Calculated properties

* gaseous RuCpEt(CO)2: ωB97M-V//PBE0-D3(BJ) ground-state multiplicity 1
* gas-phase reaction SiCl3(acac) → SiCl3 + acac, acac: acetylacetonato: r²SCAN-D4//PBE0-D3(BJ) (remark: not checked against measurements) DH_298 (bond dissociation enthalpy) 382.2 kJ mol⁻¹
* bare Mo(110) slab, bis(ethylcyclopentadienyl)ruthenium adsorbed on a full inhibitor layer of 3-hexyne (bound by hexyne → C6H9* + ½ H2; 3.3 per nm²), 1.54 nm² surface unit cell: r²SCAN+rVV10 (remark: not checked against measurements) energy of molecular adsorption, with negative values meaning bound -0.81 eV
* a 4-atom Bi cluster on Ti(0001), lowest form found, unreacted with the surface: RPBE (remark: the same calculation in r2SCAN+rVV10 missed its lab check; the slab's magnetism may be an artefact) energy per atom to break the cluster up completely into isolated adatoms on the surface 0.00 eV, dissociation energy for loss of one atom as an isolated adatom -0.10 eV, per-atom atomisation energy of the adsorbed cluster into gas-phase atoms, leaving the clean slab 3.60 eV, E_2 + E_2 − E$_{N}$ (adsorbed clusters, N the total number of atoms) -0.08 eV
* SiO$_{2}$/Si(001) (model 2), Si dangling bond (backed by three Si, a centre of the Pb family) near the interface, 1.2 Å into the Si from interface 2, total charge 0, reaction: Si-H + HF → Si-F + H2: r²SCAN + transition-state theory with a kT/h prefactor (remark: one path at one site in one model; not checked against measurements) decadic logarithm of the forward rate constant in 1/s, corrected for zero-point energy, at 125 °C -5.5, decadic logarithm of the forward rate constant in 1/s, corrected for zero-point energy, at 400 °C 2.2
* 2H-MoTe2 [P63/mmc], Sn on Te's site: HSE06 (1-/0) charge transition level above the VBM 0.69 eV, (1-/0) charge transition level below the CBM 0.52 eV
* hydroxylated wz-ZnO(0001) slab with a bridging OH surface density of 5.6 nm⁻², aniline adsorbed, A = 1.08 nm², P = 10 Pa: transition-state theory on HSE06-D3(BJ)//r²SCAN+rVV10 (remark: not checked against measurements; includes a rearrangement of the surface; the polar slab has an unscreened field) common logarithm of the fraction of sites occupied by the intact molecule at equilibrium at 250 °C, disregarding reactions 0.0
* gaseous B(OMe)3, name: trimethoxyborane: ωB97M-V without VV10//ωB97X-D3(BJ) dipole moment 0.00 D
* gas-phase dissociative ionization e⁻ + MoMeCl2 → MoCl2 + CH3⁺ + 2 e⁻: PBE0-D3(BJ)//ωB97X-D3(BJ) (remark: not checked against measurements) thermodynamic energy threshold E$_{thr}$ at 0 K 12.45 eV
* pristine rutile SnO$_{2}$(110) after substitution of 2 Cl for each of 2.3 O/nm², reaction O(surface) + Cl2(g) → 2 Cl(surface) + 1/2 O2(g), surface unit cell of 1.29 nm²: r²SCAN+rVV10 (remark: not checked against measurements; sensitive to the slab's thickness) cumulative average reaction energy up to this coverage, starting from zero -1.72 eV
* cubic intermetallic ScAl [Pm$\bar{3}$m], off-center Cl on Al's site: r2SCAN (remark: not checked against measurements) defect formation energy relative to the lowest-energy Cl site at the Sc-rich limit where a native defect becomes spontaneous 0.00 eV, defect formation energy relative to the lowest-energy Cl site at the Al-rich limit where a native defect becomes spontaneous 0.03 eV, defect formation energy relative to the lowest-energy Cl site, with chemical potentials halfway between their extremes 0.00 eV
* aqueous cleavage of the Si-N bond of SiH3-NHSiH3 (a cluster model of hydrogen-rich nitride or polysilazane) by F⁻, plus 3 explicit H2O, etchant conc. 1 M, proceeding associatively: ωB97M-V/SMD//B3LYP-D4 (remark: this method missed its lab check; rough, as its top isn't a saddle; ωB97M-V's Si-N barriers are far below those from measured etch rates) ΔG‡(25 °C, largest rise from reactants or any earlier minimum) 74.9 kJ mol⁻¹, base-10 logarithm of the per-bond Eyring rate in s⁻¹ at 25 °C and an etchant concentration of 1 mol L⁻¹ -0.3, log k$_{2}$ (Eyring, per bond, k$_{2}$ in M⁻¹ s⁻¹, 25 °C, infinite dilution) -0.3
* dissociation AlH* → Al* + H* on Al/Sc-terminated Al$_{3}$Sc(111): RPBE//rev-vdW-DF2 intrinsic activation energy of the surface step, from the adsorbed reactant 0.42 eV
* tetragonal WSi$_{2}$ (tungsten disilicide) [I4/mmm], Ga on W's site at the stacking fault on (110), R = 1/4[1$\bar{1}$1]: r2SCAN (remark: not checked against measurements) E$_{seg}$ at the site nearest the fault plane, negative for binding -0.104 eV, ΔE$_{seg}$ (most favorable site near the fault, negative = segregation favored) -0.309 eV
* clean m-HfO$_{2}$($\bar{1}$11), surface Hf atom (bonded to 6 O, and to N of the adsorbate; 1.0 Å below the adsorbate-free surface's top heavy atom; one of 3 alike) beside the adsorbed product of the step Hf(NEtMe)4 → Hf(NEtMe)3* + NEtMe*, coverage = 0.76/nm2: HSE06 ΔSCF on r²SCAN+rVV10 geometries (remark: its lab check passed, but had no case like this; the product may have lower forms; less sure for a transition metal in a compound) ΔBE(Hf 4f7/2) vs. the substrate peak 0.00 eV
* α-quartz silicon dioxide [P3$_{2}$21], vacant oxygen site next to silicon-site phosphorus (Va$_{O}$–P$_{Si}$), spin state with total moment 1 μB for defect charge +2 and 0 μB for defect charge +1, metastable form of the defect at charge +1: HSE06 (remark: such values missed their lab check) relaxation energy in charge state +2, from the equilibrium geometry of charge state +1 1.73 eV, Huang–Rhys S of the final charge state +2 after a vertical transition at the geometry of charge state +1 33, ħΩ (charge +2, +2/+1 configuration coordinate) 46 meV, relaxation energy in charge state +1, from the equilibrium geometry of charge state +2 1.98 eV, Huang–Rhys S of the final charge state +1 after a vertical transition at the geometry of charge state +2 34, ħΩ (charge +1, +2/+1 configuration coordinate) 52 meV
* anatase TiO$_{2}$:Ta,N (1 Ta replacing Ti, 1 N replacing O, 8-formula-unit cell), lowest-energy configuration found, relaxed to zero stress, space group Cm: r²SCAN+rVV10 (remark: not checked against measurements) proportion of the valence band edge derived from nitrogen states 0.45, proportion of the valence band edge derived from oxygen states 0.45, proportion of the valence band edge derived from titanium states 0.08, proportion of the conduction band edge derived from titanium states 0.95
* beta-Si3N4 [P63/m], Ti on Si's site, charge -2, spin 1, about Cs symmetry, nucleus: Si with 4 N at 1.64 to 1.74 Å, 3.17 Å from the atom with the most spin: r²SCAN on HSE06 geometries (remark: the isotropic part lacks core polarization) ²⁹Si a$_{iso}$ -11.4 MHz, b(²⁹Si) (A∥ = a + 2b) -0.71 MHz
* bare Rh(111), surface Rh atom (bonded to 9 Rh, and to O of the adsorbate; 0.1 Å above the adsorbate-free surface's top heavy atom) beside intact adsorbed AlMe2(OiPr), coverage 1.01 per nm²: r²SCAN+rVV10 (remark: partly dissociated, with a bond stretched by over 18%; at best metastable, as a reacted form is lower) Rh-Rh bond length (min) 2.65 Å, largest bond length d(Rh–Rh) 2.78 Å, distance from surface Rh to the bonded O atom of the adsorbate 2.12 Å
* ferroelectric lithium tantalate [R3c], lithium-site copper (Cu$_{Li}$): r²SCAN with HSE06 band edges (remark: a further charge may be stable; this method missed its lab check) lowest charge state that is stable 0.00 e
* bare W(110), reaction Hf(MeCp)2Me(OMe) → Hf(MeCp)2(OMe)* + Me* (Hf(MeCp)2Me(OMe) = methoxo(methyl)bis(methylcyclopentadienyl)hafnium), 1.13 nm² cell: rev-vdW-DF2//r²SCAN+rVV10 (remark: r2SCAN+rVV10 missed its lab check on barriers; a lower path may exist; crowded by its periodic images; the adsorbed molecule has a nearly broken bond; the saddle may be that of another motion) activation energy E$_{a}$ referenced to the adsorbed state 0.02 eV
* cubic Si (silicon) [Fd$\bar{3}$m], interstitial C at the 90° Shockley partial, Burgers vector 1/6⟨112⟩, line along ⟨110⟩, glide plane (111), core structure: glide set, with the single-period reconstruction, one defect per 15.4 Å of line: r2SCAN shortest interatomic distance from C in the bulk crystal (charge state 0) 1.73 Å, Lowdin charge of C, bulk defect in charge state 0 -1.02 e, bulk defect relaxation volume (q = 0) 7.9 Å³
* gas-phase dissociation ZnCl(OMe) → ZnCl + OCH3: r²SCAN-D4//ωB97X-D3(BJ) (remark: not checked against measurements) D_0 3.27 eV
* cubic RuAl (ruthenium aluminide) [Pm$\bar{3}$m]: PBEsol + defect scattering theory (remark: not checked against measurements) off-stoichiometry residual resistivity coefficient per at.% Ru excess, for Ru atoms occupying Al sites at low defect concentration 6.25 μΩ cm, off-stoichiometry residual resistivity coefficient per at.% Al excess, for Al atoms occupying Ru sites at low defect concentration 7.18 μΩ cm
* aqueous cleavage of the B-O bond of [B(OH)3-OSiH3]⁻ (a cluster model of borosilicate glass) by water (helped by H3PO4), dissociative route in 1 M etchant with 3 extra explicit solvent waters: ωB97M-V/SMD//B3LYP-D4 (remark: this method missed its lab check; the change with temperature is unreliable) ΔG‡(80 °C, largest rise from reactants or any earlier minimum) 42.7 kJ mol⁻¹, base-10 logarithm of the per-bond Eyring rate in s⁻¹ at 80 °C and an etchant concentration of 1 mol L⁻¹ 6.6, ΔG‡(160 °C, largest rise from reactants or any earlier minimum) 44.4 kJ mol⁻¹, base-10 logarithm of the per-bond Eyring rate in s⁻¹ at 160 °C and an etchant concentration of 1 mol L⁻¹ 7.6
* tetragonal (P42/nmc) ZrO2 with La on 6.25% of the cation sites and Nb on 6.25% of the cation sites, clamped to the polar phase's (001) plane at 0% biaxial strain, in its own lowest orientation, one quasi-random Zr28La2Nb2O64 cell: PBEsol (remark: not checked against measurements) theoretical energy band gap (counting any defect levels) 3.30 eV
* amorphous InGaZnO4 of low density (5.24 g/cm³), O atom (neighbours Zn at 1.94 Å (which has 4 O), Zn at 2.05 Å (4 O), In at 2.11 Å (4 O), In at 2.41 Å (6 O)), defect-free, quenched sample 4: LAK ΔSCF on r²SCAN geometries (remark: not checked against measurements; a learned potential made the glass) O 1s core-level binding energy shift relative to the O average in the defect-free film 0.11 eV
* free-standing (110) slab of tetragonal (P42/nmc) ZrO$_{2}$ with 8 cation layers, indexing cell: 3.6 × 3.6 × 5.2 Å, adsorbates: none: r²SCAN+rVV10 (remark: not checked against measurements; it may have no barrier to the lower form; only metastable) surface energy σ (mean of both faces) 2.04 J/m^2, excess energy over the monoclinic bulk crystal (space group P21/c) 482.0 meV per cation, excess energy over the most stable geometry identified for the same slab 58 meV per cation, magnitude of the vacuum-level step across the film 0.02 eV
* the gas-phase reaction Sn(OiPr)4 + NH3 → Sn(NH2)(OiPr)3 + iPrOH: PBE0-D3(BJ) modulus of the imaginary harmonic frequency of the transition structure 1126 cm^-1, transition-state N-H bond length (bond being broken) 1.285 Å, transition-state Sn-O bond length (bond being broken) 2.192 Å, forming O-H bond length in the transition state 1.212 Å, forming Sn-N bond length in the transition state 2.146 Å
* trigonal intermetallic Pt$_{2}$Al$_{3}$ [P$\bar{3}$m1], off-center C on Al's site, Wyckoff position 1a of Al: PBEsol + defect scattering theory (remark: not checked against measurements) Tr(Δρ$_{0}$)/(3c) (c → 0) 14.2 μΩ cm per at.%
* gas-phase dissociative electron attachment e⁻ + AlMe2(iBu) → AlMe(iBu)⁻ + CH3: CCSD(T)//ωB97X-D3(BJ) (remark: not checked against measurements) thermodynamic energy threshold E$_{thr}$ at 0 K 2.46 eV
* gaseous WF3Cl3: PBE0-D3(BJ) distance from the central W to the ligand F atom 1.838 Å, r$_{min}$(W–Cl), centre to ligand 2.263 Å, max. W-Cl bond length (central atom to ligand) 2.273 Å, intrinsic atomic orbital charge on the central W 1.92 e, Bader charge of the central W atom 3.10 e